MoSe2, nanosheet, ε_biax = -1% in plane | HSE06@PBE | VBM depth below vacuum: 5.4 eV
In4TeSeS2, nanosheet | BLYP (remark: doubtful) | VBM depth below vacuum: 5.9 eV
BiInSe3, sheet, +2.4% uniaxial strain in its plane, at right angles to a shortest lattice vector | LDA | VBM depth below vacuum: 6.0 eV
WS2, nanosheet, ε_biax = +0.5% in plane | GGA-PBEsol | VBM depth below vacuum: 5.8 eV
HfSn3S8, nanosheet | HSE06@PBE | VBM depth below vacuum: 7.2 eV
Zn3NiBr8, sheet | r²SCAN | VBM depth below vacuum: 7.1 eV
ZrSnS4, nanosheet, uniaxial strain of +1.5% in the sheet plane, transverse to the shortest primitive vector | HSE06@PBE | VBM depth below vacuum: 7.1 eV
WMoTe4, sheet | BLYP | VBM depth below vacuum: 4.5 eV
Bi4S3Te3, nanosheet, uniaxially strained in-plane by +3%, normal to a shortest lattice vector, remaining dimensions unchanged | GGA-PBE (remark: doubtful) | VBM depth below vacuum: 5.4 eV
BaSn3O4, nanosheet | GGA-PBEsol (remark: doubtful) | VBM depth below vacuum: 5.3 eV
GaSbBr6, nanosheet | PBEsol+D3(BJ) | VBM depth below vacuum: 6.7 eV
MgHgBr4, nanosheet | GGA-PBEsol | VBM depth below vacuum: 6.9 eV
GaTe, sheet | GGA-PBEsol | VBM depth below vacuum: 5.3 eV
InGaTe2, nanosheet | LDA (remark: doubtful) | VBM depth below vacuum: 5.5 eV
In3Al2GaSe6, nanosheet | LDA (remark: doubtful) | VBM depth below vacuum: 6.4 eV
BiSb3Te6, nanosheet | HSE | VBM depth below vacuum: 5.3 eV
ZrTi2SnS8, sheet, +4% biaxial strain in its plane | PW91 | VBM depth below vacuum: 6.5 eV
GaS, nanosheet, lattice parameters set to GaSe values | GGA-PBEsol | VBM depth below vacuum: 6.0 eV
AlN, nanosheet | GGA-PBE | VBM depth below vacuum: 5.3 eV
WMoS3Se, sheet, -1.6% uniaxial strain in its plane, at right angles to a shortest lattice vector | GGA-PBEsol (remark: doubtful) | VBM depth below vacuum: 5.8 eV
Bi2Te2Se, nanosheet | MS2 (remark: doubtful) | VBM depth below vacuum: 6.0 eV
PbSnBr4, nanosheet | SCAN | VBM depth below vacuum: 6.9 eV
ZrTiSnSe6, nanosheet | HSE | VBM depth below vacuum: 6.0 eV
Ti2S3Se, nanosheet, -1% uniaxial strain along the shortest lattice vector | LDA | VBM depth below vacuum: 6.2 eV
MoSSe, nanosheet | HSE06@PBE (remark: doubtful) | VBM depth below vacuum: 5.4 eV
SnGeS2Se2, nanosheet, +1% uniaxial strain along the shortest lattice vector | GGA-PBEsol | VBM depth below vacuum: 5.9 eV
BiTeI, nanosheet, ε_biax = +1.5% in plane | r²SCAN (remark: doubtful) | VBM depth below vacuum: 5.9 eV
HgCl2, nanosheet | GGA-PBEsol | VBM depth below vacuum: 7.5 eV
H2ZnO2, sheet, +0.5% biaxial strain in its plane | GGA-PBE | VBM depth below vacuum: 3.8 eV
PbSb2Te4, sheet | GGA-PBE | VBM depth below vacuum: 5.2 eV
SnPt2Se6, nanosheet | GGA-PBE | VBM depth below vacuum: 5.4 eV
HfTeSe, sheet | RPBE | VBM depth below vacuum: 4.7 eV